First-principles data

Sn3SiGe4 (space group Cm), -1.5% uniaxial strain along [001] by r2SCAN -> a 14.17 Å, unit-cell edge length b 4.243 Å, cell parameter along the c axis 7.237 Å, mass density 5.230 g/cm3, mean nearest-neighbour (NN) spacing 2.524 Å, min. Ge–1NN distance 2.472 Å
SiGe (space group R-3m), +1.5% biaxial strain in the (0001) plane by r2SCAN -> a 3.983 Å, cell parameter along the c axis 19.12 Å, mass density 3.820 g/cm3, mean nearest-neighbour (NN) spacing 2.404 Å, min. Ge–1NN distance 2.404 Å, distance from germanium to the furthest atom in its first coordination sphere 2.447 Å